Simulation summary

1. (010)-oriented monoclinic HfO2 between two (001)-oriented TiN electrodes, N atom (bonded to 6 Ti at 2.02 to 2.15 Å; 3.0 Å from the defect's centre; 2.1 Å into the electrode from the electrode's outer plane) at C on N's site (in the electrode's outer plane) in a stack: r2SCAN ΔSCF (remark: atoms' shifts narrowly missed their lab check; one small model of the interface; the stack has a lower, rebuilt form) N 1s CLS vs. the same atom with the defect absent -0.06 eV
2. indium(III) phosphide (InP), tungsten atom occupying an indium lattice site, uncharged, spin moment 1 μB per defect, 1e20 defects per cm³: HSE06 (partly with r2SCAN force constants) + T-matrix and Boltzmann transport (remark: the same calculation in r2SCAN missed its lab check; leaves out scattering by the defect's spin or reorientation; from a small supercell, whose images affect the defect strongly) reduction in lattice thermal conductivity at 300 K 51 %, extra thermal resistivity at T = 300 K 15 m K/kW
3. molybdenum (Mo) (No. 229), Cu_Mo–Cl_Mo defect pair, periodic simulation cell of 108 sites: r2SCAN Cu–Cl distance in the lowest-energy configuration found 2.87 Å
4. OH/H2O-terminated GaN(0001) (3:1, one ligand on every top Ga) after HCl adsorption at 7.6 nm⁻², 1.05 nm² surface cell: r2SCAN+rVV10 (remark: a rebuilt layer, which a real surface needn't reach; the polar slab has an unscreened field; the starting surface has a lower form) average Bader charge on added Cl atoms coordinated to 1 Ga -0.64 e, average Cl-Ga distance for added Cl with 1 bonded Ga neighbors 2.227 Å
5. amorphous mixed oxide of indium, gallium and zinc in the atomic proportions 3:1:1, Ga atom (neighbours O at 1.81, 1.83, 1.86 and 1.88 Å; nearest metal Zn at 3.01 Å), quenched structure 8, no defects: LAK ΔSCF on r2SCAN geometries (remark: not checked against measurements; a learned potential made the glass) EB(Ga 2p) − ⟨EB(Ga 2p, defect-free film)⟩ -0.38 eV
6. bare Al(111), band of the symmetric C-H stretch of CH3 bonded to N (mixed with the antisymmetric C-H stretch of CH3 bonded to N; 8 modes per cell) at the reacting site after the step Hf(NMe2)4 → Hf(NMe2)3* + NMe2*, 1.1 nm² cell: r2SCAN+rVV10 (remark: the product may have lower forms) average interatomic distance in the bonds that stretch 1.101 Å, Cartesian harmonic force constant k coupling the two atoms along their bond 27.3 eV/Å²
7. ditantalum nitride (Ta2N) (No. 162), indium atom occupying a tantalum lattice site: optB86b-vdW on r2SCAN geometries (remark: not checked against measurements) In impurity formation energy, referenced to bulk In and bulk Ta 3.31 eV
8. amorphous SiO2 with 4.1 OH per nm², band of the Si-O stretch of OH bonded to Si (the lower in wavenumber of 2 such; one mode per cell) at the reacting site before the step O-H* + O-Hf(NEtMe)3* → (O)2Hf(NEtMe)2* + HNEtMe (earlier: Hf(NEtMe)4 binds at O-H and loses NEtMe as HNEtMe), 1.5 nm² cell: PBEsol (remark: not checked against measurements; one small patch, and a learned potential made the glass; less sure, as it couples to atoms that were held; rough, from few k-points) sum of the two in-plane components of the infrared intensity per cell 400 km/mol
9. bare monoclinic HfO2(001), surface Hf atom (bonded to 6 O, and to Cl of the adsorbate; 1.1 Å below the adsorbate-free surface's top heavy atom; one of 2 alike) beside intact adsorbed AlCl3, coverage 0.95 per nm²: HSE06 ΔSCF on r2SCAN+rVV10 geometries (remark: its lab check passed, but had no case like this; the surface is metastable, as it has a lower form; at best metastable, as a reacted form is lower; less sure for a transition metal in a compound) EB(Hf 4f7/2) − EB(substrate Hf 4f7/2) 0.24 eV
10. the aqueous cleavage of the Si-O bond of Si(OH)3-OSi(NH2)3 (a cluster model of silicon oxynitride) by HF2⁻, 3 further explicit waters, etchant at 1 mol/L, associative path: LC-ωPBE-D3(BJ)/SMD//B3LYP-D4 (remark: this method missed its lab check) relative Gibbs energy of the pre-reactive complex (25 °C, separated reactants as zero) -10.5 kJ/mol, activation free energy from the separated reactants to the first transition state (Si–F bond formation) at 25 °C 33.9 kJ/mol, G(adduct intermediate) − G(separated reactants) at 25 °C 18.0 kJ/mol, ΔG(isolated reactants → transition state 2) for cleavage of the Si–O bond at 25 °C 36.9 kJ/mol, free energy of the product complex with respect to the isolated reactants at 25 °C 12.8 kJ/mol
11. anatase TiO2 (I41/amd) with Zr at 3.12% of the Ti positions and a dopant density of 9.1 × 10²⁰ /cm³, neutral dopants in a periodic supercell, undoped r2SCAN lattice parameters, without SOC: r2SCAN (remark: not checked against measurements) host-band free-carrier count per dopant 0.00
12. monoclinic ZrO2(-111) hydroxylated to 4.5 bridging OH nm⁻², ordered monolayer of the silanetriol C8H20O3Si (O-H* + R-Si(OH)3 → O-Si(OH)2R* + H2O, R = octyl): rev-vdW-DF2 (remark: not checked against measurements; the silanes aren't cross-linked; a small difference, which magnifies errors; at one density or more, includes a rearrangement of the surface; at one density or more, protons moved, so the layer isn't quite the equation's product) differential reaction energy per molecule from 2.25 to 4.51 molecules/nm² (negative = favorable) -1.2 eV
13. YAl3N4 (No. 8), barium atom occupying an yttrium lattice site, ordered structure, atoms exchanged with the bulk elements: HSE06 (remark: a hybrid suits this metal reservoir poorly; not checked against measurements) midgap formation energy 5.69 eV, q minimizing the formation energy E_f(q) at EF = Eg/2 above the VBM -1 e, E_form at the VBM (q = +1) 5.25 eV, E_form at the VBM (q = 0) 6.18 eV, E_form at the VBM (q = -1) 7.55 eV
14. amorphous mixed oxide of indium, gallium and zinc in the atomic proportions 2:1:1, Zn atom (bonded to 4 O; 2.89 Å from the defect) at interstitial H (charge +1; as a hydroxyl; nearest metals Zn at 2.5 Å, In at 2.6 Å, Zn at 2.7 Å, Ga at 2.9 Å and Zn at 2.9 Å): r2SCAN (remark: such values missed their lab check; a learned potential made the glass; includes a lasting rearrangement of the glass) QCC C_Q for Zn-67 23.7 MHz, asymmetry parameter of the nuclear quadrupole interaction 0.39
15. fluorinated β-Ga2O3 (010) surface with an F coverage of 11.6 nm⁻², reaction Ga* + 3 F* + 3 Hacnac(g) → Ga vacancy + Ga(acnac)3(g) + 3 HF(g) (acnac = 4-iminopent-2-en-2-olate) at a top Ga atom (originally bonded to 3 F and 2 O), 1.37 nm² surface cell: RPBE//r2SCAN+rVV10 (remark: r2SCAN+rVV10 missed its lab check on which materials etch; the surface is metastable, as it has a lower form) energy change of the overall reaction per etched atom 2.54 eV
16. tungsten carbide (WC) (No. 187), unsupported nanowire of diameter 1.54 nm with its axis along [2-1-10], made, modeled as a periodic W26C26 cell of 52 atoms: RPBE on rescaled r2SCAN geometries (remark: functionals differ widely on its moments; its moments gain little, and may vanish with more k-points; another spin state competes) minimum local magnetic moment (negative if antiparallel to the largest) -0.02 μB, sum of local magnetic moments per 52-atom cell 0.17 μB